Compound & Space group & System & Functional & Remark & Surface energy [J/m2] & observed \\
\hline
ThSnSe & P4/nmm & (111) surface & r2SCAN+rVV10 & - & 1.06 & - \\
LaIrO4 & P21/c & (10-2) surface & r²SCAN & - & 1.03 & - \\
Ba3CuAu2 & Pnma, no. 62 & (0 0 1)-oriented surface & r2SCAN+rVV10 & - & 0.57 & - \\
Bi7RhBr8 & P21/c, no. 14 & (1 1 -2)-oriented surface & r2SCAN+rVV10 & - & 0.18 & - \\
Ag8In7IrTe8Se8 & C2, no. 5 & (1 0 -1)-oriented surface & r2SCAN+rVV10 & - & 0.42 & - \\
In28Ga3AsO48 & P-1 & (1-11) surface & r²SCAN & may be polar & 0.98 & - \\
Cu4Al & P213, no. 198 & (1 1 1)-oriented surface & r²SCAN & - & 1.66 & - \\
TeSO4 & Cc, no. 9 & (1 1 -1)-oriented surface & r²SCAN & may be polar & 0.54 & - \\
Hg4CdSe4S & Imm2, no. 44 & (1 1 0)-oriented surface & r²SCAN & - & 0.27 & - \\
Mg2Fe2ZrTi(PO4)6 & R3, no. 146 & (2-1-16)-oriented surface & r2SCAN+U & perhaps lowered by a distortion & 0.82 & - \\
Er2Au & Pnma, no. 62 & (0 0 1)-oriented surface & r²SCAN & - & 1.25 & - \\
monoclinic Ga2S3 & Cc, no. 9 & (2 0 1)-oriented surface & r²SCAN & - & 0.43 & - \\
P4S5 & P21/m, no. 11 & (1 1 0)-oriented surface & r2SCAN+rVV10 & - & 0.18 & - \\
Co & Im-3m & (110) surface & RPBE & - & 1.99 & Co (Fm-3m): mean surface energy = 1.95 J/m² (solid at melting point) \\
YZrRu2 & P4/mmm, no. 123 & (0 0 1)-oriented surface & r2SCAN+rVV10 & - & 2.32 & - \\
MgSb2(PO4)2(OH)2 & P1, no. 1 & (0 1 0)-oriented surface & r²SCAN & - & 0.43 & - \\
NaAg3HfS4 & P-43m, no. 215 & (1 0 0)-oriented surface & r²SCAN & may be polar & 0.71 & - \\
Si2BSb & I-42d, no. 122 & (1 0 3)-oriented surface & r²SCAN & - & 1.19 & - \\
HoAuPb & F-43m & (100) surface & r²SCAN & - & 1.11 & - \\
CaNi2P2 & I4/mmm, no. 139 & (1 0 5)-oriented surface, spin polarization neglected & r²SCAN & - & 1.08 & - \\
Zn3Sb2 & C2/m, no. 12 & (1 1 1)-oriented surface & r2SCAN+rVV10 & - & 0.48 & - \\
Sr2ThO4 & Pbam, no. 55 & (1 1 0)-oriented surface & r2SCAN+rVV10 & - & 1.15 & - \\
CsTl3Se2 & C2/m, no. 12 & (2 0 1)-oriented surface & r²SCAN & - & 0.13 & - \\
CaPdIn2 & Cmcm, no. 63 & (0 1 0)-oriented surface & r²SCAN & - & 0.76 & - \\